First-principles data

reaction SiH4* → SiH3* + H* on Si-terminated CoSi2(111) precovered with 3.6 CO per nm², lateral cell area: 1.12 nm² | optB88-vdW//rev-vdW-DF2 (remark: the same calculation in rev-vdW-DF2 missed its lab check on clean surfaces' barriers) | activation energy from the adsorbed reactant 0.77 eV | activation energy of the reverse reaction from the separately adsorbed products 1.13 eV | ETS − E(gas-phase reactant) 0.42 eV
Ru(CO)₂(N₂)(g) dissociating to Ru(CO)(N₂)(g) and CO(g) | ωB97M-V//ωB97X-D3(BJ) (remark: not checked against measurements; unsure, as CCSD(T) disagrees) | BDE at 0 K 1.53 eV